Simulation summary

- CaV2O6 (#12), uniaxial [001] strain of +0.5%: vdW-DF2 calculated smallest valence-to-conduction band gap at the same k-point 2.566 eV
- Tl2FBr (#166), in the Cs2FBr lattice: DD-RSH-CAM calculated smallest valence-to-conduction band gap at the same k-point 4.577 eV